Pd$_{2}$Au intermetallic in No. 71; PBEsol; room-temperature resistivity: 7 uOhm cm